Computed values

crystal, symmetry, system, method, remark, result
RuCu2O5, C2/m, -, r2SCAN+D3(BJ), -, density of states within about 0.4 eV of the Fermi level 0.556 states/eV per atom
pseudolyonsite (copper(II) orthovanadate), -, -, B3PW91, not the ground state, calculated gap between filled and empty levels 2.589 eV; largest spin moment on one atom 0.712 μB
LaRuNAs, P4/nmm, -, r2SCAN+SOC, -, density of states within about 0.2 eV of the Fermi level 0.367 states/eV per atom
Zr6VSb2, P31m, "neutral Zr vacancy (11-fold site), 27-atom cell, from the pure elements", r2SCAN+SOC, doubtful: it includes the strain energy of another functional's geometry, formation energy 2.82 eV